DFT results

1. L21 Co2FeGe (111) surface: r²SCAN workfunction 4.7 eV